cubic Rh [Fm-3m], germanium replacing rhodium at the intrinsic stacking fault on the (111) plane by r²SCAN (remark: this method missed its lab check) -> Δγ per 1% of sites (dilute random solution estimate) -8.0 mJ/m²
Cu [Fm-3m], Re on Cu's site at the coherent twin boundary on (111) by r²SCAN (remark: this method missed its lab check) -> Δγ per 1% of sites (dilute random solution estimate) 2.2 mJ/m²
cubic Ru [Fm-3m], gallium replacing ruthenium at the intrinsic stacking fault on the (111) plane by r2SCAN (VASP) (remark: this method missed its lab check; the reference site may not be converged) -> Δγ per 1% of sites (dilute random solution estimate) 20.2 mJ/m²
cubic Pt [Fm-3m], silicon replacing platinum at the intrinsic stacking fault on the (111) plane by r²SCAN (remark: this method missed its lab check; a lower structure may be missing; may be too low, as whole planes slid) -> Δγ per 1% of sites (dilute random solution estimate) -82.0 mJ/m²
cubic Au [Fm-3m], manganese replacing gold at the intrinsic stacking fault on the (111) plane by r²SCAN (remark: this method missed its lab check) -> Δγ per 1% of sites (dilute random solution estimate) 0.0 mJ/m²
cubic Al [Fm-3m], Ga replacing Al at the coherent twin interface with (111) twin plane by r2SCAN (VASP) (remark: this method missed its lab check) -> Δγ per 1% of sites (dilute random solution estimate) -1.0 mJ/m²